First-principles data

Formula	Case	Method	Remark	Quadrupole coupling C_Q of ⁷¹Ga [MHz]
reduced-density amorphous InGaZnO₄ (ρ = 4.75 g cm⁻³)	Ga atom (bonded to 4 O; 3.72 Å from the defect) at interstitial H (charge +1; as a hydroxyl; nearest metals In at 2.5 Å, In at 2.5 Å, Zn at 2.6 Å, In at 2.7 Å and In at 2.7 Å)	LAK on r²SCAN geometries	such values missed their lab check; a learned potential made the glass; the sign means little, as η is near 1	7.9